on Ru(10-11), the step Ru(cyclo-CCHCHCHCH)(a) → Ru(a) + cyclo-CCHCHCHCH(a) was studied in harmonic transition-state theory on r2SCAN+rVV10//rev-vdW-DF2 (remark: the same calculation in rev-vdW-DF2 missed its lab check on barriers), where its 200 °C forward rate constant, log10(k/s⁻¹) equals 5.6, its 300 °C forward rate constant, log10(k/s⁻¹) equals 7.0, its 400 °C forward rate constant, log10(k/s⁻¹) equals 7.9 and its lg(k_rev/s⁻¹) at 300 °C, site-normalised, unit coverages equals 6.7.

Within harmonic transition-state theory on optB88-vdW//rev-vdW-DF2, *MoO2Br2 + *Si → *MoO2Br + *SiBr on Mo(111) (remark: the same calculation in rev-vdW-DF2 missed its lab check on barriers; a reactant or product has no intact minimum) is found to have a log10 of the forward rate constant in s⁻¹ at 200 °C, per site at unit coverages of 2.5, a log10 of the forward rate constant in s⁻¹ at 300 °C, per site at unit coverages of 4.2 and a log10 of the forward rate constant in s⁻¹ at 400 °C, per site at unit coverages of 5.4.